{"compound": "α-cristobalite SiO2(101) with 4.9 single silanols per nm²", "system": "band of the bend of CH bonded to two C and Hf (mixed with the rock of CH3 bonded to N; the 3rd highest in wavenumber of 6 such; 2 modes per cell) at the reacting site after the step O-H* + HfCp(NMe2)3 → O-Hf(C5H5)(NMe2)2* + HNMe2, 1.6 nm² cell", "method": "r²SCAN+rVV10", "remark": "not checked against measurements; the product may have lower forms", "infrared intensity (per cell, field normal to the surface) [km/mol]": 1.8}